Simulation summary

ordered Hf0.2Ti0.8Rh [P4/mmm, #123] by r²SCAN → average Bader charge of Hf 1.47 e, average Bader charge of Ti 1.46 e, average Bader charge of Rh -1.47 e
TlThSe2Cl [P21/m, #11] by r2SCAN+rVV10 shifted to the HSE06 gap → static index of refraction (electronic only) 2.41, electronic contribution to the dielectric constant 5.82, n at 589 nm 2.60, Δn(λ → ∞) 0.230, optical birefringence at 589 nm 0.314, V-number 9.6
TiTa3C4 [Pm-3m, #221] by r²SCAN → abs. cross section per particle volume (small sphere in water, 400–700 nm) 23 μm²/μm³, abs. cross section per particle volume (small sphere in water, 700–1350 nm) 6.8 μm²/μm³
SrPd5Sn2 [Immm, #71] by r²SCAN → real part of the dielectric function at 633 nm -7.6, dielectric loss factor ε″ at 633 nm wavelength 18
Y2Ir4Ga3Ge [P-4m2, #115] by r²SCAN → bulk modulus K 159 GPa
Ga2Ti2O7 [P21/c, #14] by r²SCAN → absolute value of the nuclear quadrupole coupling constant of titanium 27.8 MHz, max. NQR freq. (Ti) 5.91 MHz
NaAm3Ti2Sb2O14 [C2/m] by HSE06 → computed minimum vertical gap between the valence and conduction bands 2.28 eV
Ta4MoSe10 [Cm] by r2SCAN+rVV10 → spin contribution to the total magnetic moment with SOC 1.67 μB per formula unit
Pd7Bi2 [P42/mnm, #136] by r²SCAN → reflectivity for light of wavelength 450 nm 56 %, reflectivity for light of wavelength 550 nm 59 %, reflectivity for light of wavelength 633 nm 62 %, reflectivity for light of wavelength 650 nm 63 %
TlYSn2Br8 [P2/m, #10] by r2SCAN+rVV10 → distance to the convex hull 69 meV/atom, cohesive energy 3.35 eV atom⁻¹, density ρ 4.60 g/cm³, formation energy with SOC -1.210 eV atom⁻¹
Sr2Y2Sn2O [I4/mmm] by r²SCAN (remark: metallic, and in good metals electrons carry most of the heat) → Pugh's ratio B/G 1.42, v_l 4.52 km/s, v_t 2.72 km/s, average sound velocity 3.01 km/s, θ_D 294 K, minimum lattice thermal conductivity κ_min 0.60 W m⁻¹ K⁻¹
Y4GaCTe [Cmcm, #63] by r²SCAN → abs. cross section per particle volume (small sphere in water, 400–700 nm) 20 μm²/μm³, abs. cross section per particle volume (small sphere in water, 700–1350 nm) 6.6 μm²/μm³
FeNi2Zn [I4/mmm, #139] by r²SCAN → average Bader volume per Fe atom 10.8 Å^3, average Bader volume per Ni atom 12.0 Å^3, average Bader volume per Zn atom 11.1 Å^3
Bi2CuMnO6 [C2] by r2SCAN+U → stiffness matrix element C44 48.9 GPa, stiffness matrix element C55 20.0 GPa, stiffness matrix element C66 47.4 GPa, stiffness matrix element C15 -19.4 GPa, stiffness matrix element C25 -2.7 GPa, stiffness matrix element C35 -33.1 GPa
Bi2Cu2InO4S2 [I4/mmm] by r2SCAN+rVV10 → average Bader charge of Bi 1.84 e, average Bader charge of Cu 0.55 e, average Bader charge of In 2.02 e, average Bader charge of O -1.25 e, average Bader charge of S -0.90 e
HoTiGe [P4/nmm, #129] by r²SCAN → formation energy -0.81 eV atom⁻¹
La2Co3RuAs4 [P-4m2, #115] by r²SCAN → electronic DOS at the Fermi energy 0.52 per eV per atom
beta-YF3-type gadolinium trifluoride by r2SCAN shifted to the HSE06 gap → n (E ∥ a, λ = 589 nm) 1.59, refractive index along the b axis at 589 nm 1.58, n (E ∥ c, λ = 589 nm) 1.56; vs measured: refractive index 1.565 (at 589 nm, least principal value), refractive index 1.598 (at 589 nm, greatest principal value)
lutetium metaphosphate (LuP3O9) [Cc, #9] by r²SCAN → average Bader charge of Lu 2.37 e, average Bader charge of P 3.90 e, average Bader charge of O -1.56 e
Zr2Ni2Cu2InAl [P-4m2] by r²SCAN → electronic DOS at the Fermi energy 0.41 per eV per atom
CeCoH6 [R-3m, #166] by r²SCAN → m_e* 0.93 mₑ
C14H10N2 [P21/c, #14] by HSE06 → computed minimum vertical gap between the valence and conduction bands 3.35 eV, computed fundamental gap including spin–orbit effects 3.32 eV
Bi(IO3)3 [P21/c, #14] by r²SCAN → computed band-gap energy 3.44 eV
Cu12Au3Ga [P4/mmm, #123] by r²SCAN → 3d-projected local density of states at the Fermi level per eV per copper atom 0.10, 5d-projected local density of states at the Fermi level per eV per gold atom 0.087, 4s-projected local density of states at the Fermi level per eV per gallium atom 0.12, 4p-projected local density of states at the Fermi level per eV per gallium atom 0.44
C20H8F12N2O8Ru2 [P-1] by r2SCAN+rVV10 → stiffness matrix element C24 -1.6 GPa, stiffness matrix element C25 -1.4 GPa, stiffness matrix element C26 -0.2 GPa, stiffness matrix element C34 13.0 GPa, stiffness matrix element C35 2.2 GPa, stiffness matrix element C36 -1.4 GPa
Fe2Al3 [I4/mmm] by r²SCAN → minimum iron–aluminum bond distance d_min 2.44 Å
Mg5Pt2Bi2 [Cmce, #64] by r²SCAN → atomic volume 21.8 A^3/atom
ordered Hf0.5Zr0.5Ag2 [P4/mmm, #123] by r²SCAN → net magnetization 0.03 μ_B/atom
Ag3Sb4Te8 [C2/m] by r2SCAN+rVV10 → computed fundamental gap including spin–orbit effects 0.00 eV
double perovskite Ba2ScNbO6 by r²SCAN → m_e* 0.74 mₑ
ScCo4Sn2Ge4 [I-42m, #121] by r²SCAN → atomic volume 15.9 A^3/atom
Ba2Rh5B4 [Fmmm] by r²SCAN → minimum rhodium–boron bond distance d_min 2.16 Å, minimum barium–boron bond distance d_min 3.13 Å